First-principles data

Formula & Space group & Case & Method & Remark & Result \\
\hline
(100) ZrCuGa surface & Pnma & 12.9 Å thick film & HSE06 & doubtful: it includes the strain energy of another functional's geometry & γ_surf 2.10 J m⁻² \\
Hf₅Zr₃Pt₂Cu₂ & Cm & - & r2SCAN & - & average distance d_avg from Hf to the 13 nearest atoms 3.086 Å; average distance d_avg from Zr to the 13 nearest atoms 3.095 Å \\